Calculated properties

We ran r²SCAN+rVV10 on tetragonal BaSrSb in I4/mmm, No. 139 (element: F) and found that its abs(ΔV) per F atom added is 7.0 Å^3.
When monoclinic Ca3MgN in P21/m, No. 11 (element: F) is calculated with r2SCAN meta-GGA, the abs(ΔV) per F atom added is 6.9 Å^3.
We ran r²SCAN+rVV10 on Ba3Ca3TlBi2 in P-62m (element: F) and found that its abs(ΔV) per F atom added is 3.4 Å^3.
We ran r²SCAN+rVV10 on tetragonal Ac5SbSe4 in I4/mmm, No. 139 (element: F) and found that its abs(ΔV) per F atom added is 5.1 Å^3.